We ran r2SCAN on tetragonal GaNiTa4 (P4/mcc) and found that its E_f is -0.29 eV/atom.